Task: estimate the DFT (r2SCAN) result for NaTl2Sc3F12 in R-3m.
Answer: thallium 6s occupation number per atom 1.9, normalized first moment of the occupied Tl 6s projected density of states about the VBM -1.41 eV, thallium 6p occupation number per atom 0.3, normalized first moment of the occupied Tl 6p projected density of states about the VBM -1.84 eV, scandium 3d occupation number per atom 1.0 and normalized first moment of the occupied Sc 3d projected density of states about the VBM -3.11 eV

Q: What does hybrid DFT (HSE06) give for cesium lutetium iron sulfide (CsLuFeS3) in Cmcm?
A: The calculated electronic band gap is 2.03 eV.

Task: estimate the r2SCAN+U result for manganese chromium tantalum oxide (MnCr2TaO8) in Cmmm.
Answer: principal component of the electric field gradient at the manganese site 0.86 ×10²¹ V/m², EFG asymmetry parameter η at the Mn site 0.83, Mn quadrupolar coupling constant C_Q (absolute value) 6.83 MHz, position of the highest-frequency peak in the manganese NQR spectrum 1.86 MHz, principal component of the electric field gradient at the chromium site -4.79 ×10²¹ V/m² and EFG asymmetry parameter η at the Cr site 0.77

Q: What does DFT (r2SCAN) give for scandium cobalt rhodium boride (ScCo2RhB) in P4/mmm?
A: The boron 2p occupation number per atom is 2.7 and the mean energy of the filled boron 2p states measured from the Fermi level is -4.60 eV.

Task: estimate the DFT (r2SCAN) result for the Ag-Zn compound Ag2Zn in C2/m.
Answer: volume 16.1 Å^3/atom

Task: estimate the r2SCAN+rVV10 result for sodium silver actinium chloride (NaAg2AcCl6) in R3.
Answer: calculated spin-orbit-corrected direct band-gap energy 2.94 eV

Task: estimate the DFT (r2SCAN) result for the Ba-Ag-Sn compound Ba4Ag3Sn in Pmm2.
Answer: tin 5p occupation number per atom 4.0 and mean energy of the filled tin 5p states measured from the Fermi level -1.25 eV

Q: What does r2SCAN+U give for silver copper ruthenium fluoride (AgCu2RuF8) in P-1?
A: The mean Ag Bader volume is 19.0 Å^3, the mean Cu Bader volume is 10.3 Å^3, the mean Ru Bader volume is 11.9 Å^3 and the mean F Bader volume is 13.1 Å^3.